{"formula": "Tm6TeO12", "sg": "R-3, No. 148", "xc": "HSE06 hybrid DFT", "remark": "4f levels left out", "computed band gap [eV]": 4.73}
{"formula": "KHgSbS3", "sg": "C2/c, No. 15", "xc": "r²SCAN+rVV10", "computed band gap [eV]": 1.93}
{"formula": "MgSnF6", "sg": "P312, No. 149", "xc": "HSE06 hybrid DFT", "computed band gap [eV]": 7.60}
{"formula": "Sr2Sn3O8", "sg": "C2/m, No. 12", "xc": "HSE06 hybrid DFT", "computed band gap [eV]": 4.10}
{"formula": "SO3", "sg": "Ama2", "xc": "HSE06 hybrid DFT", "computed band gap [eV]": 6.62}
{"formula": "CaLaMg14", "sg": "P-6m2, No. 187", "xc": "r2SCAN meta-GGA", "computed band gap [eV]": 0.00}
{"formula": "InSb3Te6", "sg": "P21/m", "xc": "HSE06 hybrid DFT", "computed band gap [eV]": 0.34}
{"formula": "Cu2Si", "sg": "C2/c, No. 15", "xc": "r2SCAN meta-GGA", "computed band gap [eV]": 0.00}
{"formula": "Mg2Cr3TiS8", "sg": "R-3m, No. 166", "xc": "r2SCAN meta-GGA", "computed band gap [eV]": 0.36}
{"formula": "C36H34N2NiO6", "sg": "P-1, No. 2", "xc": "HSE06 hybrid DFT", "computed band gap [eV]": 2.66}
{"formula": "Rb2BiNpO6", "sg": "Fm-3m, No. 225", "xc": "HSE06 hybrid DFT", "computed band gap [eV]": 2.27}
{"formula": "AuF3", "sg": "P6122, No. 178", "xc": "HSE06 hybrid DFT", "computed band gap [eV]": 3.54}